Simulation summary

At the r²SCAN level, CaSiF6 (Fm-3m) shows a cell volume per atom of 15.2 A^3/atom.

At the r2SCAN+rVV10 level, C₂HfN₂S₃ (C2/m) shows a calculated lowest direct bandgap of 1.77 eV.

According to a thermal average over PBEsol's bands (fitted to HSE06's), H₂Mg (Pa3̄) (carriers: holes) has a valence-band conductivity effective mass based on HSE06 bands of 0.695 m₀.

At the r²SCAN level, LuZn₄ (I4/mmm) shows a crystallographic density D_x of 8.50 g cm⁻³, a signed distance to the hull of all other phases (positive above) of 36 meV atom⁻¹, a cohesive energy per atom of 2.33 eV per atom and a Fermi-level density of states of 0.44 per eV per atom.